First-principles data

AlGaLu2O6 [R3, #146]; SevenNet-l3i5 (machine-learned potential); lowest optical phonon at the zone centre (negative if imaginary): 118.1 cm⁻¹
TaTiAl2 [I4/mmm]; PET-OMAD-S (machine-learned potential); formation energy: -0.34 eV per atom
CuTa [Pm-3m, #221]; EAM (force field); volume: 14.5 Å³ per atom
HfS8Ti2Zr [Cmm2, #35]; GGA-PBE; lowest optical phonon at the zone centre (negative if imaginary): 45.68 cm⁻¹